Relaxed structures from a DFT study of Si on P's site at the Ga core of the 90° Shockley partial in GaP (F-43m)

They can include metastable forms and reference structures, such as a clean host or a free molecule. Learned potentials proposed many of the starting structures, and made any amorphous part.

The defect in the dipole's cell (Ga288P287Si, charge -1), relaxed in r2SCAN:
576
Lattice="18.8726 -18.9398 0.0166 21.1277 18.9398 -0.0294 0 0 15.4207" pbc="T T T"
Ga 21.845 -15.379 0.011
P 15.071 -13.011 0.01
P 21.749 -13.016 0.007
Ga 17.307 -12.22 0.011
P 10.559 -9.853 0.021
P 17.278 -9.856 0.008
Ga 19.509 -9.07 0.006
P 19.546 -6.706 0.006
P 26.159 -6.719 0.001
Ga 28.375 -5.964 0.021
Ga 8.266 -5.866 0.016
Ga 15.105 -5.895 0.001
Ga 21.774 -5.914 0.003
P 28.437 -3.594 0.016
P 34.829 -3.647 -0.008
P 8.179 -3.508 0.012
P 21.898 -3.548 0.001
Ga 3.655 -2.75 0.013
Ga 17.495 -2.749 0.001
P 17.831 -0.402 0.003
Ga 1.048 0.399 0.015
Ga 7.594 0.394 0.045
P 34.077 2.717 0.003
P 20.341 2.763 -0.004
Si 13.821 2.865 -0.009
Ga 16.006 3.601 -0.003
Ga 22.575 3.563 -0.007
Ga 36.304 3.567 -0.012
P 22.684 5.924 -0.002
P 29.431 5.869 0.034
P 16.093 5.952 0.005
Ga 18.279 6.732 -0.002
Ga 24.921 6.707 0.003
Ga 31.677 6.695 0
P 11.667 9.043 -0.011
P 18.303 9.085 0.003
P 24.956 9.074 -0.001
Ga 13.875 9.804 0.026
Ga 20.507 9.874 -0.005
Ga 27.191 9.871 0.01
P 20.466 12.235 -0.009
P 27.166 12.239 -0.006
Ga 16.045 12.942 -0.006
Ga 22.679 13.025 -0.012
P 22.565 15.385 -0.023
Ga 18.12 16.15 -0.021
P 3.294 -0.398 0.066
Ga 29.414 3.48 0.089
P 13.849 12.155 0.068
Ga 30.657 -2.894 0.224
Ga 13.43 0.575 0.242
P 31.26 -0.599 0.749
Ga 11.196 0.568 1.288
P 33.325 -0.599 1.642
P 11.776 -3.422 1.791
P 10.547 2.816 1.839
P 16.319 -16.168 1.934
Ga 18.54 -15.37 1.938
P 18.428 -13.012 1.935
P 25.042 -12.983 1.912
Ga 13.914 -12.248 1.939
Ga 20.648 -12.225 1.933
P 13.91 -9.863 1.933
P 20.614 -9.864 1.931
P 27.219 -9.864 1.914
Ga 16.157 -9.067 1.937
Ga 22.829 -9.071 1.93
Ga 29.441 -9.145 1.927
P 29.429 -6.806 1.935
P 16.198 -6.697 1.941
P 22.858 -6.712 1.929
P 9.452 -6.625 1.939
Ga 18.444 -5.911 1.935
Ga 25.074 -5.939 1.926
Ga 11.713 -5.804 1.874
P 25.168 -3.575 1.922
P 4.824 -3.525 1.947
P 18.573 -3.547 1.938
Ga 33.748 -2.922 1.933
Ga 27.38 -2.821 1.937
Ga 14.134 -2.703 1.915
Ga 20.819 -2.746 1.925
P 27.707 -0.46 1.868
P 21.147 -0.393 1.906
Ga 23.408 0.408 1.857
Ga 37.75 0.412 1.893
P 4.068 2.764 1.92
P 17.066 2.764 1.929
P 23.702 2.761 1.911
Ga 32.836 3.439 1.932
Ga 25.978 3.527 1.919
Ga 6.242 3.607 1.887
Ga 19.265 3.551 1.938
Ga 12.721 3.663 1.885
P 32.792 5.843 1.919
P 19.363 5.917 1.926
P 26.056 5.901 1.924
P 12.751 6.001 1.941
Ga 8.375 6.732 1.871
Ga 14.971 6.7 1.923
Ga 21.577 6.716 1.927
P 14.983 9.052 1.949
P 21.614 9.081 1.925
P 28.335 9.071 1.938
Ga 17.183 9.841 1.931
Ga 23.838 9.876 1.925
P 17.146 12.198 1.932
P 23.811 12.242 1.919
Ga 19.343 13.002 1.92
Ga 26.04 13.05 1.923
P 19.23 15.362 1.906
Ga 21.423 16.17 1.903
P 21.1 18.531 1.905
Ga 9.44 -9.019 1.952
Ga 31.626 -6.06 2.039
Ga 7.06 -2.678 1.979
P 14.64 -0.406 1.996
Ga 4.449 0.408 1.977
Ga 16.828 0.404 1.956
Ga 28.309 6.681 1.965
P 6.734 -0.325 2.098
P 30.49 2.658 2.067
P 31.585 -3.719 2.172
Ga 29.858 0.368 2.377
P 11.311 -0.348 3.533
Ga 26.601 0.388 3.746
Ga 34.296 0.389 3.715
Ga 26.119 -9.116 3.845
P 12.816 -6.63 3.835
P 21.895 -3.555 3.85
Ga 24.118 -2.765 3.845
Ga 10.764 -2.634 3.773
P 24.395 -0.407 3.82
P 36.59 -0.413 3.759
Ga 1.07 0.404 3.839
P 34.047 2.739 3.837
P 13.732 2.77 3.825
P 7.269 2.889 3.842
Ga 15.944 3.532 3.838
Ga 9.473 3.646 3.76
Ga 22.598 3.559 3.847
Ga 36.297 3.554 3.824
P 22.699 5.926 3.849
P 9.466 5.992 3.796
P 24.977 9.092 3.849
P 20.454 12.216 3.847
P 27.22 12.295 3.847
Ga 22.667 13.012 3.843
P 22.549 15.372 3.833
Ga 18.12 16.17 3.825
P 19.645 -16.175 3.863
Ga 21.854 -15.379 3.866
P 15.067 -13.022 3.861
P 21.745 -13.022 3.861
Ga 17.304 -12.229 3.861
Ga 23.952 -12.232 3.853
P 10.559 -9.861 3.873
P 17.279 -9.865 3.86
P 23.909 -9.878 3.855
Ga 19.51 -9.076 3.858
Ga 12.794 -9.02 3.854
P 26.117 -6.773 3.854
P 19.549 -6.713 3.857
Ga 28.336 -6.09 3.861
Ga 15.087 -5.878 3.871
Ga 21.773 -5.916 3.854
Ga 8.338 -5.763 3.873
P 28.329 -3.767 3.851
P 34.836 -3.62 3.877
P 15.189 -3.516 3.882
P 8.359 -3.354 3.875
Ga 3.632 -2.762 3.864
Ga 17.475 -2.737 3.866
P 3.296 -0.404 3.861
P 17.834 -0.391 3.915
Ga 13.526 0.394 3.888
Ga 20.086 0.404 3.868
P 27.077 2.718 3.871
P 20.365 2.761 3.858
P 16.042 5.899 3.855
P 29.426 5.863 3.919
Ga 18.25 6.687 3.85
Ga 24.936 6.717 3.85
Ga 31.678 6.683 3.856
Ga 11.669 6.754 3.85
P 18.282 9.049 3.854
P 11.658 9.09 3.863
Ga 13.883 9.798 3.882
Ga 20.49 9.853 3.852
Ga 27.217 9.907 3.858
P 13.866 12.138 3.925
Ga 16.045 12.959 3.865
Ga 29.4 3.473 3.985
Ga 30.445 -2.922 4.101
Ga 7.731 0.585 4.098
P 29.878 -0.613 4.645
Ga 9.949 0.578 5.171
P 27.803 -0.602 5.513
P 33.418 -0.464 5.691
Ga 37.725 0.402 5.699
P 10.517 2.827 5.679
Ga 8.373 6.729 5.735
P 21.112 18.541 5.731
P 16.297 -16.177 5.784
Ga 18.525 -15.381 5.788
P 18.419 -13.021 5.79
P 25.037 -12.981 5.796
Ga 13.947 -12.211 5.79
Ga 20.64 -12.233 5.789
P 20.606 -9.871 5.787
P 27.218 -9.862 5.776
P 13.927 -9.839 5.779
Ga 16.172 -9.062 5.787
Ga 22.821 -9.079 5.78
Ga 29.431 -9.115 5.805
Ga 9.441 -9.023 5.801
P 29.426 -6.776 5.813
P 16.213 -6.701 5.784
P 22.846 -6.723 5.783
P 9.451 -6.631 5.798
Ga 25.062 -5.963 5.781
Ga 18.455 -5.914 5.785
Ga 11.71 -5.813 5.782
P 4.799 -3.552 5.785
P 18.587 -3.555 5.781
P 25.135 -3.609 5.781
P 11.764 -3.426 5.782
Ga 27.342 -2.911 5.76
Ga 20.83 -2.753 5.781
Ga 33.729 -2.831 5.789
Ga 7.019 -2.694 5.782
Ga 14.089 -2.674 5.824
P 21.161 -0.401 5.788
Ga 4.29 0.397 5.82
Ga 16.684 0.404 5.833
Ga 23.388 0.418 5.768
P 4.056 2.766 5.784
P 17.024 2.757 5.78
P 23.691 2.769 5.782
Ga 19.249 3.542 5.775
Ga 32.919 3.546 5.804
Ga 6.237 3.61 5.788
Ga 12.727 3.569 5.752
Ga 25.95 3.554 5.776
P 12.747 5.93 5.763
P 19.355 5.909 5.779
P 26.046 5.92 5.785
P 32.842 5.913 5.781
Ga 14.959 6.684 5.785
Ga 21.575 6.705 5.775
Ga 28.297 6.705 5.82
P 14.976 9.038 5.808
P 21.609 9.07 5.777
P 28.33 9.086 5.793
Ga 17.181 9.823 5.782
Ga 23.834 9.862 5.776
P 17.151 12.179 5.782
P 23.801 12.227 5.77
Ga 19.342 13.005 5.772
Ga 26.028 13.03 5.768
P 19.229 15.37 5.757
Ga 21.425 16.176 5.758
Ga 31.634 -6.047 5.865
P 31.602 -3.703 5.95
P 6.478 -0.382 5.855
P 14.389 -0.325 5.944
P 30.685 2.705 5.926
Ga 31.282 0.41 6.231
P 9.791 -0.371 7.38
Ga 10.405 -2.661 7.618
P 24.551 -0.407 7.632
Ga 26.853 0.39 7.584
Ga 34.532 0.375 7.571
Ga 9.492 3.625 7.621
P 19.632 -16.177 7.719
Ga 21.838 -15.379 7.721
P 15.072 -13.011 7.721
P 21.746 -13.015 7.717
Ga 17.307 -12.223 7.721
Ga 23.944 -12.19 7.71
P 10.56 -9.853 7.731
P 17.28 -9.86 7.718
P 23.919 -9.839 7.71
Ga 19.511 -9.072 7.716
Ga 26.136 -9.073 7.701
Ga 12.804 -9.046 7.711
P 12.844 -6.671 7.689
P 19.549 -6.708 7.716
P 26.157 -6.716 7.711
Ga 28.372 -5.957 7.731
Ga 8.265 -5.87 7.726
Ga 15.106 -5.899 7.711
Ga 21.776 -5.916 7.713
P 21.902 -3.551 7.711
P 28.436 -3.589 7.726
P 34.829 -3.647 7.703
P 8.175 -3.512 7.723
P 15.233 -3.541 7.706
Ga 3.652 -2.753 7.723
Ga 17.502 -2.753 7.711
Ga 24.13 -2.755 7.704
P 17.838 -0.406 7.712
P 36.735 -0.421 7.658
Ga 1.045 0.398 7.724
Ga 20.066 0.404 7.695
P 27.118 2.737 7.676
P 34.077 2.717 7.714
P 7.328 2.777 7.692
P 20.34 2.76 7.707
P 13.813 2.886 7.702
Ga 16.006 3.601 7.71
Ga 22.577 3.562 7.704
Ga 36.304 3.566 7.698
P 16.071 5.947 7.716
P 22.684 5.924 7.708
P 29.433 5.869 7.744
P 9.46 5.969 7.659
Ga 11.674 6.708 7.688
Ga 18.275 6.716 7.709
Ga 24.922 6.707 7.713
Ga 31.678 6.695 7.711
P 11.665 9.05 7.7
P 18.294 9.072 7.713
P 24.955 9.073 7.709
Ga 13.875 9.806 7.736
Ga 20.501 9.866 7.705
Ga 27.191 9.87 7.72
P 20.461 12.228 7.701
P 27.164 12.238 7.704
Ga 16.045 12.942 7.704
Ga 22.676 13.021 7.698
P 22.562 15.382 7.688
Ga 18.12 16.149 7.689
P 3.29 -0.4 7.776
Ga 7.588 0.392 7.76
Ga 29.418 3.48 7.799
P 13.849 12.157 7.779
Ga 30.657 -2.893 7.934
Ga 13.392 0.587 7.945
P 31.26 -0.598 8.459
Ga 11.165 0.589 9.008
P 33.326 -0.598 9.352
P 11.776 -3.424 9.5
P 10.549 2.834 9.532
P 16.318 -16.169 9.645
Ga 18.538 -15.37 9.65
P 18.427 -13.013 9.646
P 25.037 -12.981 9.621
Ga 13.914 -12.249 9.65
Ga 20.647 -12.225 9.645
P 13.911 -9.865 9.644
P 20.614 -9.864 9.642
P 27.215 -9.858 9.623
Ga 16.159 -9.072 9.646
Ga 22.828 -9.07 9.642
Ga 29.436 -9.137 9.636
P 29.427 -6.8 9.644
P 16.202 -6.703 9.647
P 22.858 -6.712 9.64
P 9.452 -6.625 9.649
Ga 18.447 -5.914 9.644
Ga 25.074 -5.939 9.638
Ga 11.714 -5.808 9.585
P 18.578 -3.55 9.648
P 25.168 -3.575 9.634
Ga 33.748 -2.922 9.643
Ga 27.38 -2.82 9.649
Ga 14.133 -2.695 9.614
Ga 20.823 -2.748 9.634
P 27.707 -0.459 9.579
P 21.151 -0.395 9.616
Ga 23.412 0.407 9.567
Ga 37.749 0.412 9.603
P 4.061 2.763 9.628
P 17.044 2.76 9.64
P 23.708 2.76 9.617
Ga 32.837 3.439 9.643
Ga 25.982 3.526 9.627
Ga 6.232 3.609 9.595
Ga 19.256 3.553 9.638
Ga 12.719 3.665 9.604
P 32.793 5.842 9.63
P 19.36 5.916 9.638
P 26.057 5.9 9.634
P 12.759 5.997 9.635
Ga 8.367 6.741 9.582
Ga 14.976 6.708 9.647
Ga 21.577 6.715 9.637
P 21.612 9.08 9.635
P 28.336 9.071 9.648
Ga 17.184 9.84 9.643
Ga 23.836 9.875 9.635
P 17.146 12.196 9.642
P 23.809 12.241 9.629
Ga 19.342 13 9.63
Ga 26.039 13.049 9.634
P 19.229 15.361 9.617
Ga 21.422 16.169 9.614
P 21.099 18.53 9.615
Ga 9.441 -9.019 9.662
Ga 31.625 -6.059 9.749
P 4.821 -3.527 9.658
Ga 7.056 -2.68 9.69
P 14.638 -0.383 9.692
Ga 4.442 0.407 9.687
Ga 16.836 0.397 9.665
Ga 28.31 6.681 9.675
P 14.982 9.055 9.66
P 6.726 -0.327 9.809
P 30.491 2.658 9.778
P 31.585 -3.717 9.882
Ga 29.859 0.368 10.088
P 11.318 -0.344 11.234
Ga 34.296 0.389 11.426
P 12.817 -6.631 11.544
Ga 10.763 -2.633 11.48
P 24.395 -0.407 11.532
P 36.591 -0.413 11.47
Ga 1.067 0.404 11.549
Ga 26.6 0.388 11.458
P 34.048 2.739 11.548
P 13.733 2.77 11.508
P 7.265 2.886 11.539
Ga 22.599 3.558 11.548
Ga 36.297 3.554 11.536
Ga 9.461 3.66 11.472
P 9.464 6.001 11.5
P 22.548 15.372 11.543
Ga 18.12 16.17 11.536
P 19.645 -16.175 11.575
Ga 21.853 -15.379 11.578
P 15.067 -13.022 11.573
P 21.744 -13.021 11.572
Ga 17.304 -12.229 11.572
Ga 23.951 -12.232 11.566
P 10.559 -9.862 11.584
P 17.279 -9.865 11.571
P 23.909 -9.877 11.566
Ga 19.51 -9.076 11.569
Ga 26.118 -9.116 11.559
Ga 12.795 -9.021 11.564
P 26.117 -6.773 11.566
P 19.55 -6.713 11.568
Ga 28.336 -6.09 11.574
Ga 15.088 -5.88 11.57
Ga 21.774 -5.916 11.566
Ga 8.339 -5.762 11.583
P 28.329 -3.767 11.562
P 21.895 -3.555 11.562
P 34.836 -3.62 11.587
P 15.191 -3.519 11.573
P 8.359 -3.352 11.584
Ga 3.631 -2.762 11.575
Ga 24.118 -2.766 11.557
Ga 17.477 -2.737 11.572
P 3.292 -0.405 11.571
P 17.833 -0.391 11.625
Ga 13.532 0.394 11.606
Ga 20.085 0.404 11.574
P 27.077 2.718 11.582
P 20.367 2.76 11.553
Ga 15.945 3.533 11.569
P 16.042 5.9 11.572
P 22.699 5.926 11.558
P 29.426 5.863 11.629
Ga 18.251 6.687 11.567
Ga 24.936 6.717 11.559
Ga 31.678 6.683 11.566
Ga 11.672 6.753 11.561
P 18.282 9.05 11.566
P 11.659 9.089 11.561
P 24.977 9.092 11.559
Ga 13.883 9.798 11.597
Ga 20.49 9.853 11.563
Ga 27.217 9.908 11.568
P 13.866 12.138 11.635
P 20.454 12.216 11.557
P 27.22 12.295 11.557
Ga 16.045 12.96 11.576
Ga 22.667 13.012 11.554
Ga 29.4 3.473 11.696
Ga 30.444 -2.922 11.813
Ga 7.73 0.581 11.805
P 29.878 -0.613 12.356
Ga 9.949 0.592 12.873
P 27.803 -0.603 13.224
P 33.418 -0.464 13.401
Ga 37.725 0.402 13.41
P 10.507 2.838 13.366
P 21.112 18.541 13.443
P 16.298 -16.176 13.495
Ga 18.526 -15.381 13.5
P 18.419 -13.02 13.502
P 25.04 -12.982 13.505
Ga 13.947 -12.21 13.5
Ga 20.641 -12.233 13.501
P 20.607 -9.871 13.499
P 27.221 -9.865 13.487
P 13.927 -9.838 13.489
Ga 16.17 -9.059 13.496
Ga 22.822 -9.08 13.492
Ga 29.437 -9.123 13.514
Ga 9.44 -9.023 13.511
P 29.428 -6.782 13.522
P 16.21 -6.697 13.491
P 22.846 -6.723 13.495
P 9.45 -6.63 13.508
Ga 25.062 -5.964 13.493
Ga 18.453 -5.911 13.494
Ga 11.71 -5.81 13.49
P 4.8 -3.551 13.495
P 18.583 -3.552 13.492
P 25.134 -3.609 13.493
P 11.766 -3.425 13.487
Ga 27.342 -2.912 13.472
Ga 20.827 -2.75 13.491
Ga 33.729 -2.832 13.5
Ga 7.021 -2.691 13.494
Ga 14.096 -2.684 13.516
P 21.156 -0.398 13.498
Ga 4.29 0.399 13.528
Ga 16.675 0.411 13.544
Ga 23.384 0.419 13.477
P 4.061 2.767 13.493
P 17.049 2.76 13.489
P 23.686 2.77 13.489
Ga 19.26 3.54 13.474
Ga 32.918 3.546 13.515
Ga 6.245 3.608 13.497
Ga 12.73 3.556 13.469
Ga 25.946 3.554 13.485
P 12.742 5.929 13.457
P 19.359 5.91 13.491
P 26.045 5.92 13.495
P 32.842 5.913 13.492
Ga 8.378 6.725 13.451
Ga 14.954 6.678 13.508
Ga 21.576 6.706 13.485
Ga 28.296 6.705 13.53
P 14.977 9.035 13.519
P 21.612 9.072 13.488
P 28.33 9.086 13.503
Ga 17.18 9.825 13.495
Ga 23.836 9.863 13.486
P 17.152 12.181 13.492
P 23.802 12.228 13.48
Ga 19.342 13.006 13.483
Ga 26.029 13.031 13.479
P 19.229 15.371 13.468
Ga 21.425 16.177 13.469
Ga 31.634 -6.048 13.576
P 6.476 -0.38 13.564
P 14.39 -0.351 13.649
P 30.684 2.705 13.637
P 31.603 -3.704 13.66
Ga 31.282 0.41 13.942
P 9.795 -0.365 15.077
Ga 10.41 -2.652 15.324
P 24.548 -0.405 15.343
Ga 26.85 0.391 15.294
Ga 34.532 0.375 15.282
Ga 9.509 3.61 15.338
P 19.637 -16.176 15.43
Ga 23.948 -12.193 15.42
P 23.922 -9.841 15.421
Ga 26.14 -9.077 15.413
Ga 12.803 -9.043 15.421
P 12.843 -6.668 15.399
P 15.229 -3.541 15.416
Ga 24.127 -2.754 15.414
P 36.735 -0.421 15.369
Ga 20.059 0.408 15.406
P 27.113 2.737 15.387
P 7.334 2.777 15.402
P 9.467 5.959 15.37
Ga 11.684 6.695 15.398
